DFT results

Calculations on Ba$_5$Al$_5$Sb (#187) with DFT (r2SCAN) yield a wavelength of the dip in reflectivity of 520 nm and a minimum reflectance of the dip of 46 %.
Calculations on Zr$_6$Ru$_5$Pd (#71) with DFT (r2SCAN) yield a wavelength of the dip in reflectivity of 520 nm and a minimum reflectance of the dip of 45 %.